Calculated properties

At the PBEsol + Landauer transport level, the P-decorated (11-21)[1-100] symmetric tilt grain boundary in hcp Ru (on Ru sites, solute coverage 2.39 atoms/nm²) (remark: the same calculation in r2SCAN missed its lab check on pure metals' clean boundaries; may not be converged) shows a specific resistance added to the clean boundary's of 0.217 fΩ m², a specific resistance of 0.615 fΩ m², a mean electron reflection probability of 48.9 % and a Landauer conductance per area of 0.7960 ×10¹⁵ S/m².
At the PBE0-D3(BJ) level, gaseous InI2 shows a dipole moment of 1.86 D, a HOMO energy of -6.52 eV, a theoretical HOMO-LUMO gap of 2.24 eV, a zero-point energy of 2.4 kJ/mol, a standard entropy at 298 K of 348 J/(mol K) and a harmonic wavenumber of the strongest infrared band of 202 cm-1.
According to r2SCAN ΔSCF on r2SCAN+rVV10 geometries, an O atom (in C8H8O2Ru; bonded to C, and to W of the surface; one of 2 alike) of reacted tricarbonyl(1,3-cyclohexadiene)ruthenium (split into C8H8O2Ru (on W) and CO (on W)) on W(110) (clean surface) (adsorbate coverage of 0.88 per nm²) (remark: not checked against measurements; other products may be lower) has a core-level O 1s binding-energy shift (relative to O bonded to C in gaseous Ru(chd)(CO)3, after adding the adsorbate-free surface's work function) of -3.57 eV, an initial-state part of the O 1s shift (relative to O bonded to C in gaseous Ru(chd)(CO)3, after adding the adsorbate-free surface's work function) of -0.44 eV and a final-state (screening) part of the O 1s shift (relative to O bonded to C in gaseous Ru(chd)(CO)3, after adding the adsorbate-free surface's work function) of -3.13 eV.
According to GGA-PBEsol, P21/c monoclinic HfO2 with cation-site Y (6.25%) and anion-site F (3.12%) (zero external stress, random alloy modelled by one Hf30Y2O62F2 SQS) has a mean static permittivity (at fixed strain) of 17.9, a lowest principal static permittivity (at fixed strain) of 14.9, a middle principal static permittivity (at fixed strain) of 18.6 and a highest principal static permittivity (at fixed strain) of 20.2.
At the HSE06 level, an interstitial zirconium atom (Zr_i) in diamond cubic elemental silicon (lowest-energy configuration for each charge state) (remark: the spin is unsure) shows a relaxation volume (charge 0) of 13.0 Å³, a slope of the formation energy with tensile biaxial strain in the (001) plane (charge 0) of -100 meV/%, a slope of the formation energy with tensile strain under uniaxial stress along [110] (charge 0, minimum over orientations) of -49 meV/% and a slope of the formation energy with tensile strain under uniaxial stress along [110] (charge 0, maximum over orientations) of -45 meV/%.
At the LDA level, Y-substituted GaN in the layered hexagonal phase, kept flat, with Y at 16.7% cation-site occupancy (epitaxially strained to the (0001) plane of the wurtzite phase at +3% biaxial strain, single Ga40Y8N48 SQS) (remark: not checked against measurements) shows a lattice constant a of 3.355 Å and a lattice constant c of 4.769 Å.
According to CCSD(T)//ωB97X-D3(BJ), the AsO + I⁻ channel of DEA to gaseous AsOI (remark: not checked against measurements) has a thermochemical threshold energy at 0 K of -0.84 eV.
According to a collision-limit estimate on ωB97M-V//PBE0-D3(BJ), the gas-phase reaction MoEt6 → MoEt5 + Et (remark: not checked against measurements; at the collision or kT/h limit) has a log10 of an upper bound on the high-pressure rate constant in s⁻¹ (300 °C) of 13.1.
According to r2SCAN with half a core hole, an O atom (neighbours Ga at 1.94 Å (which has 5 O), Zn at 2.05 Å (4 O), In at 2.21 Å (5 O), In at 2.23 Å (6 O); 2.57 Å from the defect) at an O vacancy (charge +2; the missing O was bonded to 3 In and 1 Zn; nearest metals Zn at 2.1 Å, In at 2.4 Å, In at 2.7 Å, In at 2.8 Å and Ga at 3.2 Å) in amorphous In-Ga-Zn-O (In:Ga:Zn = 4:1:1) (remark: such values missed their lab check; a learned potential made the glass; includes a lasting rearrangement of the glass) has a shift of the onset of the O K-edge absorption (relative to the same atom without the defect) of -0.22 eV and a shift of the centroid of the O K-edge absorption (relative to the same atom without the defect) of -0.03 eV.
At the PBEsol + Boltzmann transport with a constant relaxation time level, In2Ni3S2 (#166) (relaxed using the r2SCAN functional) (remark: the same calculation in r2SCAN missed its lab check on Hall coefficients for a constant mean free path; so anisotropic that a polycrystal's value can lie far from the mean) shows an ordinary weak-field Hall coefficient at 295 K (negative if electron-like) (field along a) of -3.96 ×10⁻¹⁰ m³/C, an ordinary weak-field Hall coefficient at 295 K (negative if electron-like) (field along c) of 0.596 ×10⁻¹⁰ m³/C and an ordinary weak-field Hall coefficient at 295 K (negative if electron-like) (averaged over directions) of -2.44 ×10⁻¹⁰ m³/C.
According to r2SCAN+rVV10, polar orthorhombic (Pca21) Hf0.5Zr0.5O2 with Ce on 6.25% of the cation sites ((111) film, equibiaxial strain -1%, one SQS realization, cell contents Hf15Zr15Ce2O64) has an effective coordination number of O of 3.4 and a mean bond length of O of 2.139 Å.
According to transition-state theory on r2SCAN+rVV10, the reaction [C4H12NSi]* + Mo(NMe2)4 → NMe2* + [C4H12NSi]Mo(NMe2)3* (Mo(NMe2)4 = tetrakis(dimethylamido)molybdenum) at a full inhibitor layer of bis(dimethylamino)dimethylsilane (bound by SiMe2(NMe2)2 → SiC4H12N* + C2H6N*; 1.1 per nm²), less one molecule per cell, on bare (100) face of TiN (surface cell area 1.78 nm², p = 10 Pa) (remark: not checked against measurements; from a constrained structure, not a true saddle; the final products' energy is unknown; with estimated vibrations) has a log10 of the net rate per site in s⁻¹, ignoring competing reactions (150 °C) of -61.5, a log10 of the net rate per site in s⁻¹, ignoring competing reactions (250 °C) of -47.2 and a log10 of the net rate per site in s⁻¹, ignoring competing reactions (350 °C) of -37.5.
According to r²SCAN, fluorine interstitial in melt-quenched amorphous InGaZnO4 (3 K/ps) (charge state -1, fluoride ion, bond lengths F–Ga 1.99 Å and F–In 2.19 Å) (remark: a learned potential made the glass) has a highest harmonic wavenumber of the defect's atoms, with the host held of 345 cm-1 and a Bader charge of that F of -0.80 e.
According to PBE0-D3(BJ), gaseous ZrCl3(NSi2H6) (NSi2H6: disilylamido) has a shortest Zr-Cl distance (centre to ligand) of 2.331 Å, a longest Zr-Cl distance (centre to ligand) of 2.343 Å, a Zr-N distance (centre to ligand) of 2.004 Å, an intrinsic atomic orbital charge on the central Zr of 1.31 e and a Bader charge on the central Zr of 2.39 e.
According to RPBE on r2SCAN+rVV10 geometries, the W/o-Hf0.5Zr0.5O2/W stack in short circuit ((001)-oriented Pca2_1 film, (110)-oriented metal) (8 cation planes thick, ordered alloy, bcc W strained to fit the film, abrupt single-domain model, polarization counted from cubic fluorite, with Nb in place of all the outermost cations and 1/2 O added for each outermost cation at its top interface) (remark: not checked against measurements; such voltages were far off in lab checks, mostly with the wrong sign) has a built-in voltage (top electron barrier minus bottom, at zero displacement field) of -0.09 V.
According to RPBE-D3//r2SCAN+rVV10, ZnMe2 adsorbed on hydroxylated α-Al2O3(0001), with 15.3 bridging OH per nm² (adsorbed without dissociation, 0.73/nm²) (remark: not checked against measurements) has an adsorption energy (negative if bound) of -0.75 eV.
At the RPBE//PBE0-D3(BJ) level, the gas-phase reaction Si3H8 → Si2H6 + SiH2 (remark: not checked against measurements) shows a reaction enthalpy at 298 K of 220.5 kJ/mol.
At the transition-state theory on optB88-vdW//r2SCAN+rVV10 level, HfCl4 adsorbed on a full inhibitor layer of butylphosphonic acid (bound by BuPO3H2 → PC4H10O3* + ½ H2; 5.9 per nm²) on bare Mo(110) slab (1.54 nm² periodic slab model) (remark: not checked against measurements; with estimated vibrations) shows a log10 of the rate constant of molecular desorption in s⁻¹ (150 °C) of 12.1 and a log10 of the rate constant of molecular desorption in s⁻¹ (250 °C) of 13.0.
At the rev-vdW-DF2 level, the reaction TiHI3* + H* → TiI3* + H2* on Al-terminated γ-TiAl(110) (remark: this method missed its lab check; the saddle is only one stage's, and another may be higher; a lower path, on which other bonds change too, may exist; DFT didn't follow the whole path) shows an activation barrier from the separately adsorbed reactants of 1.38 eV.
At the DD-PBE0 on HSE06 geometries level, the copper–vacancy complex (Cu_Zn–V_O) in wurtzite zinc(II) oxide (#186) (charge +2, spin 1/2, about Cs symmetry, nucleus: Cu with 3 O at 1.85 to 1.89 Å, part of the defect and with the most spin) (remark: transition-metal guests' couplings missed their lab check; the orbital term is left out, and may be large) shows an axial ⁶³Cu hyperfine coupling b (A∥ = a + 2b) of -268 MHz.
According to r²SCAN, copper (#225) (under uniaxial compression along [100], all other stress components relaxed) has a transverse strain (along [010], at 0.8% compressive strain) of 0.3 %, a transverse strain (along [010], at 2% compressive strain) of 0.9 %, a transverse strain (along [010], at 4% compressive strain) of 1.8 %, a transverse strain (along [010], at 6% compressive strain) of 2.9 %, a transverse strain (along [010], at 7% compressive strain) of 3.4 % and a transverse strain (along [010], at 7.5% compressive strain) of 3.7 %.
At the r2SCAN ΔSCF on r2SCAN+rVV10 geometries level, a C atom (bonded to 3 H and Ga; one of 3 alike) of intact adsorbed GaMe3 on α-cristobalite SiO2(101) with 2.4 OSiMe3 and 2.4 OH per nm² (coverage 0.61 per nm²) (remark: its lab check passed, but had no case like this; one of several forms of this termination) shows a core-level C 1s binding energy (from the vacuum level of the adsorbate-free surface, calibrated to one measured line) of 288.08 eV.
At the PBEsol + Landauer transport level, Mn substituting for Al at the Σ3 (111)[1-10] symmetric tilt grain boundary in CsCl-type RuAl (1.62 solute atoms per nm²) (remark: the same calculation in r2SCAN missed its lab check on pure metals' clean boundaries; the solute hardly binds there; the solute's site lies off the boundary plane; what a magnetic solute adds depends strongly on the functional; may not be converged) shows a specific resistance added to the clean boundary's of 0.060 fΩ m², a specific resistance of 1.56 fΩ m², a mean electron reflection probability of 68.4 % and a Landauer conductance per area of 0.4384 ×10¹⁵ S/m².
At the ωB97M-V/C-PCM//B3LYP-D4 level, the aqueous-phase conversion of Mo(O)2(OH)(OMo(O)2(OH)) and H3PO4 into P(O)(OH)2(OMo(O)2(OH)) and Mo(O)2(OH)2 (1 M undissociated species in pure water, implicit solvent only) (remark: checked against only a few measurements) shows a Gibbs energy of reaction at 25 °C of 16.7 kJ/mol.
According to ωB97M-V//ωB97X-D3(BJ), gaseous TiH4 (name: titanium tetrahydride) has a change in the anion's energy on relaxing from the neutral's geometry of -0.28 eV.
According to PBEsol on r2SCAN+rVV10 geometries, anatase TiO2 with 1 Zr for Ti in 8 formula units ((101) film at -2% biaxial strain, space group Cm, the ideal anatase cell's axes) (remark: not checked against measurements) has a mean Born effective charge of O along a of -3.07 e, a mean Born effective charge of O along b of -3.29 e and a mean Born effective charge of O along c of -2.76 e.
According to rev-vdW-DF2, the breakup of surface-bound SiHI3 into surface-bound SiI3 and H fragments on (021)-oriented, Si-terminated C49 TiSi2 (crystal axes chosen so that a < c < b) (remark: this method missed its lab check) has an activation barrier from the adsorbed reactant of 0.09 eV and an energy of the transition state relative to the gas-phase reactant of -0.56 eV.
According to HSE06, interstitial As in rhombohedral BaTiO3 (R3m) (remark: a lower state may be missing; this method missed its lab check) has a highest stable charge of 5 e and a lowest stable charge of -1 e.
According to r²SCAN, fcc iridium (100) surface with one adsorbed aluminum atom per cell (slab supercell with a 118 Å² surface area per side) (remark: not checked against measurements) has a fraction of reflected electrons that keep their in-plane wavevector of 0.80 and a fraction of electrons reflected into another band of 0.23.
According to r2SCAN with semicore states, an O atom (bonded to 3 Ga at 1.80 to 1.91 Å) in non-crystalline Ga2O3 (defect-free, melt-quenched sample 4) (remark: such values missed their lab check; a learned potential made the glass) has a quadrupole coupling C_Q of ¹⁷O of 5.15 MHz.
At the B2GP-PLYP-D3(BJ)//ωB97X-D3(BJ) level, the gas-phase dissociative ionization e⁻ + Y(vinyl)Cl2 → Y(vinyl)Cl + Cl⁺ + 2 e⁻ (remark: not checked against measurements) shows a thermochemical threshold energy at 0 K of 18.24 eV.
According to r2SCAN ΔSCF, an interstitial iridium atom (Ir_i) in monoclinic hafnium dioxide (charge +1, atom: O with 1 Ir at 2.06 Å and 3 Hf at 2.11 to 2.24 Å, 2.1 Å from the defect) (remark: such values missed their lab check) has a core-level O 1s binding-energy shift (relative to the same site in the perfect crystal) of 0.94 eV, a core-level O 1s binding-energy shift (relative to the mean over O's sites in the perfect crystal) of 0.70 eV, an initial-state part of the O 1s shift (relative to the same site in the perfect crystal) of 1.14 eV and a final-state (screening) part of the O 1s shift (relative to the same site in the perfect crystal) of -0.20 eV.